First-principles data

Within r²SCAN+rVV10//rev-vdW-DF2, CH3CH2I* → C2H5* + I* on Ru(0001) precovered with 2.9 tmm nm⁻² (1.02 nm² cell, tmm: trimethylenemethane) (remark: not checked against measurements) is found to have a ΔEr (each adsorbed species calculated separately) of -1.92 eV.
an O vacancy near the interface of amorphous Al2O3 on β-Ga2O3(-201) (3.3 Å into the β-Ga2O3 from interface 1, total charge +2, reaction: H in the O vacancy + H on a nearby anion → the vacancy + H2) was studied in DFT (r2SCAN) (remark: one path at one site in one model; only H's modes are counted; not checked against measurements), where its zero-point vibrational energy (ZPVE) correction to the forward barrier height, with H equals -0.136 eV, its ZPE correction to Ea,fwd with D in place of H equals -0.096 eV, its ΔZPE of the reverse barrier with hydrogen equals -0.016 eV, its ZPVE correction to the reverse reaction barrier with D equals -0.011 eV, its ZPE(final state) − ZPE(initial state), H isotope equals -0.120 eV and its ZPE(final state) − ZPE(initial state), D isotope equals -0.085 eV.
SiH3N(CH3)2* → SiH2N(CH3)2* + H* over Si-terminated NbSi2(10-12) in the presence of 3.9 CH3O per nm² (surface cell area 1.53 nm²) was studied in harmonic transition-state theory on r²SCAN+rVV10//rev-vdW-DF2 (remark: the same calculation in rev-vdW-DF2 missed its lab check on clean surfaces' barriers; the layer rearranges into a higher form than its reference, and a lower one may exist; may be too fast, as any rise to the separated fragments isn't counted), where its base-10 logarithm of the reaction probability per incident gas molecule at 300 °C, if not blocked by the layer equals 0.0.
Within r²SCAN+rVV10 with HSE06 band edges, interstitial O (O_i) in tetragonal ordered AlSb0.5As0.5 (P-4m2, No. 115) (alloy with an ordered atomic arrangement) (remark: not converged with the cell's size; a lower state may be missing; spin-orbit coupling matters here, and is left out; a charge may not be stable) is found to have a trap level Et − Ev (+/0) of 0.09 eV and a trap depth Ec − Et (+/0) of 1.25 eV.